DFT results

r2SCAN on r2SCAN+rVV10 geometries run on bare (110)-oriented tantalum surface, surface Ta atom (bonded to 2 H and 10 Ta, and to Si of the adsorbate; 0.1 Å above the adsorbate-free surface's top heavy atom) beside reacted SiH4 (split into SiH (on Ta) and 3 × H (on Ta)), coverage 0.81 per nm² (remark: other products may be lower) finished: Q_Bader of Ta (ground state) = 0.42 e, net Bader charge of the core-ionized tantalum atom, core-hole charge included = -0.27 e
r2SCAN on r2SCAN+rVV10 geometries run on distorted, bare (100) slab of cubic TaN, surface Ta atom (bonded to 5 N, and to Cl of the adsorbate; 0.6 Å below the adsorbate-free surface's top heavy atom; one of 2 alike) beside intact adsorbed BCl3, coverage 0.65 per nm² (remark: the thin slab distorts; the surface is metastable, as it has a lower form; a bond of the surface opens) finished: Q_Bader of Ta (ground state) = 1.72 e, net Bader charge of the core-ionized tantalum atom, core-hole charge included = 1.23 e